{"compound": "MgF2", "space_group": "P42/mnm", "system": "rutile-type structure, in tension along [100], other stresses relaxed", "method": "r2SCAN", "strain energy (at 1% tensile strain) [meV/atom]": 0.3, "strain energy (at 2.5% tensile strain) [meV/atom]": 1.7, "strain energy (at 5% tensile strain) [meV/atom]": 6.7, "strain energy (at 7.5% tensile strain) [meV/atom]": 15.3, "strain energy (at 10% tensile strain) [meV/atom]": 27.1, "strain energy (at 12.5% tensile strain) [meV/atom]": 42.2}